Within DFT (r2SCAN), a (101) slab of YScPd (Pnma) (YPd-terminated, with Y beneath) is found to have a workfunction of 3.18 eV.

A dilute solid solution of arsenic in ZrCuGe₂ (P4/nmm) was studied in DFT (r2SCAN) (remark: it replaces Ge; with a chemical potential of -0.12 eV for the replaced atom), where its enthalpy of dissolution of the solute from its elemental form equals -0.83 eV.